DFT results

## Al₃Hf in I4/mmm, aluminum vacancy (VAl), tetragonal D0_22-ordered, space group I4/mmm (No. 139)
RPBE + transition-state theory with r²SCAN vibrations results
remark: the same calculation in r2SCAN missed its lab check on diffusion in compounds
log10 of the defect diffusion coefficient along the c axis in cm²/s at 300 °C: -10.6

## the Ir vacancy on fcc Ir(111), ideal cut
PBEsol + transition-state theory with r²SCAN vibrations results
remark: the same calculation in r2SCAN missed its lab check on pure metals' adatoms
log10 of the defect diffusivity in cm²/s at 300 °C: -21.6
log10 of the surface-layer thickness times mass-transport surface diffusivity, δD_s, in cm³/s at 100 °C: -63.5
log10 of the surface-layer thickness times mass-transport surface diffusivity, δD_s, in cm³/s at 300 °C: -44.3
log10 of the surface-layer thickness times mass-transport surface diffusivity, δD_s, in cm³/s at 400 °C: -39.0

## Ir surface vacancy on MnP-structured IrSi(010) with mixed Ir–Si termination, ideal bulk termination
PBEsol + transition-state theory with r²SCAN vibrations results
remark: the same calculation in r2SCAN missed its lab check on pure metals' adatoms; the perfect crystal would probably distort at 0 K; a lower path may exist; this ideal face wouldn't be stable in equilibrium; the crystal distorts easily, so it may depend on the cell
log10 D_defect (cm²/s) at 300 °C, ⊥ [100]: -24.7

## Al₃Cu₂ in P3̄m1, copper vacancy (VCu)
r²SCAN + transition-state theory with r²SCAN vibrations results
remark: this method missed its lab check on diffusion in compounds; a lower path may exist
log10 of the defect diffusivity in the basal plane in cm²/s at 300 °C: -16.1

## Al adatom on Al/Mo-terminated A15 Mo3Al(100), most stable bulk-truncated termination
PBEsol + transition-state theory with r²SCAN vibrations results
remark: the same calculation in r2SCAN missed its lab check on pure metals' adatoms; this ideal face wouldn't be stable in equilibrium
log10 of the single-defect diffusivity D in cm²/s at T = 300 °C along the faster of two orthogonal in-plane directions: -12.0

## Au adatom on Al-terminated fluorite AuAl2(111), most stable bulk-truncated termination
r²SCAN + transition-state theory with r²SCAN vibrations results
remark: this method missed its lab check on pure metals' adatoms; this ideal face wouldn't be stable in equilibrium
log10 of the defect diffusivity in cm²/s at 300 °C: -9.5
log10(δD_s / cm³ s⁻¹) at 100 °C, stoichiometric crystal: -25.4
log10(δD_s / cm³ s⁻¹) at 300 °C, stoichiometric crystal: -20.2
log10(δD_s / cm³ s⁻¹) at 400 °C, stoichiometric crystal: -18.8

## the Al vacancy on Al-terminated Cmmm Al2Ti(001), ideal cut, lowest-energy termination, with the a axis shorter than b
PBEsol + transition-state theory with r²SCAN vibrations results
remark: the same calculation in r2SCAN missed its lab check on pure metals' adatoms; this ideal face wouldn't be stable in equilibrium
base-10 logarithm of the defect diffusion coefficient (cm²/s) parallel to [100] at 300 °C: -5.7
common logarithm of the surface mass-transport product δD (cm³/s) for diffusion along [100] in stoichiometric material at 100 °C: -24.0
common logarithm of the surface mass-transport product δD (cm³/s) for diffusion along [100] in stoichiometric material at 300 °C: -19.3
common logarithm of the surface mass-transport product δD (cm³/s) for diffusion along [100] in stoichiometric material at 400 °C: -18.0

## Al₃Nb in I4/mmm, Nb–vacancy pair on the Al sublattice, tetragonal D0_22-ordered, space group I4/mmm (No. 139)
r²SCAN + transition-state theory with r²SCAN vibrations results
remark: this method missed its lab check on diffusion in compounds; uses lower magnetic states in which it wasn't relaxed
log10 of the defect diffusivity in the basal plane in cm²/s at 300 °C: -15.4

## CaSi in Cmcm, silicon self-interstitial (Siᵢ)
r²SCAN + transition-state theory with r²SCAN vibrations results
remark: this method missed its lab check on diffusion in compounds; a lower path may exist; uses lower magnetic states in which it wasn't relaxed
log10(D_defect,b / cm² s⁻¹) at 300 °C: -8.4

## Al₃Ir in P6₃/mmc, aluminum vacancy (VAl)
RPBE + transition-state theory with r²SCAN vibrations results
remark: the same calculation in r2SCAN missed its lab check on diffusion in compounds; the crystal distorts easily, so it may depend on the cell
log10 of the defect diffusion coefficient along the c axis in cm²/s at 300 °C: -9.1

## SiZr₂ in I4/mcm, silicon vacancy (VSi)
r²SCAN + transition-state theory with r²SCAN vibrations results
remark: this method missed its lab check on diffusion in compounds; a lower path may exist
log10 of the defect diffusivity in the basal plane in cm²/s at 300 °C: -48.5

## Hf₂Si in I4/mcm, hafnium self-interstitial (Hfᵢ)
RPBE + transition-state theory with r²SCAN vibrations results
remark: the same calculation in r2SCAN missed its lab check on diffusion in compounds; a lower path may exist
log10 of the defect diffusion coefficient along the c axis in cm²/s at 300 °C: -9.0

## atomic Al(ads) on the Al/Ru-terminated (110) plane of Os₂Al₃-type Ru₂Al₃, ideal bulk termination
PBEsol + transition-state theory with r²SCAN vibrations results
remark: the same calculation in r2SCAN missed its lab check on pure metals' adatoms; a lower path may exist; this ideal face wouldn't be stable in equilibrium; uses lower magnetic states in which it wasn't relaxed
log10 D_defect (cm²/s) at 300 °C, ⊥ [1̄10]: -22.0

## HfSi₂ in Cmcm, hafnium self-interstitial (Hfᵢ)
r²SCAN + transition-state theory with r²SCAN vibrations results
remark: this method missed its lab check on diffusion in compounds; its lowest form is Hf on Si's site plus Si interstitial; a lower path may exist
log10 of the defect diffusion coefficient along the c axis in cm²/s at 300 °C: -12.4

## OsSi in Pm3̄m, silicon self-interstitial (Siᵢ)
RPBE + transition-state theory with r²SCAN vibrations results
remark: the same calculation in r2SCAN missed its lab check on diffusion in compounds; the barrier is too low for transition-state theory
log10 of the defect diffusion coefficient in cm²/s at 300 °C: -3.7

## RhSi in Pnma, Si–vacancy pair on the Rh sublattice
r²SCAN + transition-state theory with r²SCAN vibrations results
remark: this method missed its lab check on diffusion in compounds; a lower path may exist
log10(D_defect,a / cm² s⁻¹) at 300 °C: -26.0